Simulation summary

formula & symmetry & method & result \\
\hline
Ra$_{2}$Cu$_{2}$ThSe$_{5}$ & C2/m, #12 & r²SCAN+rVV10 & radium electric field gradient (V$_{zz}$) -11.2 ×10²¹ V/m²; asymmetry parameter of the electric field gradient at Ra 0.59; copper electric field gradient (V$_{zz}$) 1.26 ×10²¹ V/m²; asymmetry parameter of the electric field gradient at Cu 0.16; size of the Cu NMR quadrupolar coupling C$_{Q}$ 6.72 MHz; Cu NQR frequency ν$_{NQR}$ (highest line) 3.38 MHz \\
Rb$_{2}$LiVTe$_{4}$ & Fddd, #70 & r²SCAN+rVV10 & rubidium electric field gradient (V$_{zz}$) 1.43 ×10²¹ V/m²; asymmetry parameter of the electric field gradient at Rb 0.06; size of the Rb NMR quadrupolar coupling C$_{Q}$ 4.61 MHz; Rb NQR frequency ν$_{NQR}$ (highest line) 2.31 MHz; lithium electric field gradient (V$_{zz}$) -0.045 ×10²¹ V/m²; asymmetry parameter of the electric field gradient at Li 0.38 \\
Cu2MgSiSe2S2 & C2 & r2SCAN & sulfur electric field gradient (V$_{zz}$) 10.3 ×10²¹ V/m²; asymmetry parameter of the electric field gradient at S 0.08; size of the S NMR quadrupolar coupling C$_{Q}$ 17.3 MHz; S NQR frequency ν$_{NQR}$ (highest line) 8.65 MHz \\
VFeRh14 & P4/mmm & r2SCAN & vanadium electric field gradient (V$_{zz}$) -1.08 ×10²¹ V/m²; asymmetry parameter of the electric field gradient at V 0.00; size of the V NMR quadrupolar coupling C$_{Q}$ 1.35 MHz; V NQR frequency ν$_{NQR}$ (highest line) 0.290 MHz; iron electric field gradient (V$_{zz}$) -0.50 ×10²¹ V/m²; asymmetry parameter of the electric field gradient at Fe 0.00 \\
FePtBr$_{6}$ & C2/c, #15 & r²SCAN+U+rVV10 & iron electric field gradient (V$_{zz}$) 19.6 ×10²¹ V/m²; asymmetry parameter of the electric field gradient at Fe 0.09 \\
Y$_{2}$MgCo$_{2}$ & Immm, #71 & r2SCAN & cobalt electric field gradient (V$_{zz}$) 1.57 ×10²¹ V/m²; asymmetry parameter of the electric field gradient at Co 0.55; size of the Co NMR quadrupolar coupling C$_{Q}$ 15.9 MHz; Co NQR frequency ν$_{NQR}$ (highest line) 3.30 MHz \\
SrYSb & I4/mmm, #139 & r²SCAN+rVV10 & strontium electric field gradient (V$_{zz}$) -3.15 ×10²¹ V/m²; asymmetry parameter of the electric field gradient at Sr 0.00; size of the Sr NMR quadrupolar coupling C$_{Q}$ 23.3 MHz; Sr NQR frequency ν$_{NQR}$ (highest line) 3.88 MHz; yttrium electric field gradient (V$_{zz}$) -5.14 ×10²¹ V/m²; asymmetry parameter of the electric field gradient at Y 0.55 \\
BaZn$_{3}$(BO$_{3}$)$_{2}$F$_{2}$ & P$\bar{3}$, #147 & r2SCAN & fluorine electric field gradient (V$_{zz}$) 5.10 ×10²¹ V/m²; asymmetry parameter of the electric field gradient at F 0.00 \\